Calculated properties

According to r2SCAN+rVV10, the etch step (*Ge)2(*GeH)Ge(OH) + HF(g) + HF(g) → (*Ge)2GeF(OH) + *GeH2 + HF(g) (HF breaking the Ge-Ge dimer bond, with a second HF as the proton's relay) on Ge(100)-2×1 with each dimer capped by one OH and one H and all OH aligned along one side of the row (reacting Ge with initial Ge–O 1.80 Å and Ge–Ge 2.44, 2.45, 2.51 Å, 2.51 Å bond cleaved, 1.28 nm² supercell) has a length of the new Ge-F bond in the product of 1.77 Å and a length of the new Ge-H bond in the product of 1.53 Å.